Calculations on Y4PdIn12 (space group Im-3m) with r²SCAN yield an enthalpy of formation of -0.53 eV per atom.